First-principles data

Compound  System  Method  Remark  net areal density of Ir atoms added per cycle at 400 °C [atoms/nm²]
thermal atomic layer deposition of iridium on Ir(111) from Ir(MeCp)(chd) with O₂ as the co-reactant  doses: 10 Pa for 2 s then 100 Pa for 10 s, with 5 s purges, chd: 1,3-cyclohexadiene  a mean-field microkinetic model on rev-vdW-DF2 (worse than guessing on published processes)  this model missed its lab check; the model has no sink for the precursor's carbon, so any that stays limits growth; etching; that may be false, as this functional puts deposition too far uphill; the outcome rests on a by-product's vapour pressure, which is very unsure; etching may be this functional's error  -5.0